Sn8S2Se5Te (Pm), on the lattice of Ge8S2Se5Te by PBE => DOS within ~0.4 eV of EF 0.092 states/eV per atom
PbMgS2 (R3m), under an applied pressure of 1.5 GPa by LDA => atomic volume 26.6 A^3/atom
Sc4In3N7 (C2/m), +2% [010] uniaxial strain, lateral dimensions fixed by PBE => theoretical min. direct gap 1.682 eV
Ti2Sn3O10 (P42/mnm) by r2SCAN => harmonic average of the effective mass of holes over crystal directions 1.574 m0, ΔE relative to the Cmm2 configuration -5.140 meV per atom